r²SCAN on HSE06 geometries predicts that Cl on O's site next to Sc on Zr's site in monoclinic ZrO2 (P21/c) (charge +1, spin 1/2, on the O site with 3 Zr at a mean 2.09 Å, about C1 symmetry, nucleus: Zr with 7 O at 2.04 to 2.27 Å, 2.18 Å from the atom with the most spin) (remark: this charge is never the stable one) has a ⁹¹Zr nuclear quadrupole coupling constant (NQCC) of 12.7 MHz and a Voronoi atomic spin population ρ of -0.014 electrons.